Computed values

1. cubic SrSnO3 [Pm-3m]: MACE-MPA-0 (machine-learned potential) speed of sound (longitudinal, polycrystalline) 6.457 km/s, transverse acoustic velocity v<sub>T</sub> in polycrystalline form 3.748 km/s, θ<sub>D</sub>^el 515.3 K
2. FeCoGa<sub>2</sub> [Pmc2<sub>1</sub>, no. 26]: SevenNet-0 (machine-learned potential) (remark: without LO-TO splitting) top zone-centre optical mode 239 cm⁻¹
3. BiIn<sub>3</sub>O<sub>6</sub> [R3, no. 146], +3% strain along the [11-20] axis, no transverse cell relaxation: vdW-DF-cx computed E<sub>g</sub> (direct) 2.175 eV
4. Sr<sub>2</sub>CuS<sub>3</sub> [P-6, no. 174], fixed Ba<sub>2</sub>CuS<sub>3</sub> cell: PBE ⟨d<sub>NN</sub>⟩ 2.526 Å, avg. 1NN shell distance (Sr site) 3.092 Å
5. ordered Sn<sub>0.5</sub>Ge<sub>0.5</sub>Se<sub>0.875</sub>Te<sub>0.125</sub> [Pm, no. 6]: HSE06@PBE computed E<sub>g</sub> (direct) 1.087 eV
6. Cd2STe [P-4m2], +1.5% biaxial strain in the (110) plane: Stillinger-Weber (force field) E<sub>strained</sub> − E<sub>unstrained</sub> 3.395 meV per atom, average in-plane normal stress (+ tensile, − compressive) 1.226 GPa
7. ordered Hg<sub>0.2</sub>Zn<sub>0.8</sub>S [R3m, no. 160]: Stillinger-Weber (force field) volume 21 Å3/atom
8. CdI2-type hafnium diselenide, under uniaxial strain of +0.8% in the [11-20] direction: PBE+D3(BJ) lattice constant a 3.716 Å, length of lattice vector c 6.073 Å, density 7.655 g/cm^3, ⟨d<sub>NN</sub>⟩ 2.664 Å, min. Hf–1NN distance 2.664 Å, distance from Hf to its farthest first-shell neighbor 2.671 Å; vs measured: unstrained HfSe2 (C6, P-3m1): a = 3.733, c = 6.146 Å; unstrained HfSe2 (P-3m1): density = 7.46 g/cm³
9. ordered Mg<sub>0.8</sub>Zn<sub>0.2</sub>O [I4/m, no. 87]: revTPSS computed E<sub>gap</sub> 3.4 eV
10. Nb<sub>5</sub>CrRu<sub>10</sub>B<sub>4</sub> [P4/m, no. 83]: PBE magnetization M 0.1 μ_B/atom
11. ordered Hf<sub>0.25</sub>Zr<sub>0.25</sub>Ti<sub>0.5</sub>Se<sub>2</sub> [Pmm2, no. 25]: MACE-MPA-0+D3(BJ) (machine-learned potential) wavenumber of the lowest-lying optical phonon at the Brillouin zone centre (negative if imaginary) -65.88 cm⁻¹
12. ordered Sn<sub>0.1</sub>Ge<sub>0.9</sub> [Imm2, no. 44], under uniaxial strain of +0.8% in the [001] direction: LDA electronic density of states near the Fermi level (within about 0.2 eV) 0.028 states/eV per atom, E<sub>strained</sub> − E<sub>unstrained</sub> 0.407 meV per atom, uniaxial stress (+ tensile, − compressive) 0.675 GPa